Simulation summary

Rb₂TlF₃ (C2/m) by DFT-r2SCAN => energy separation between the two highest valence bands 0.34 eV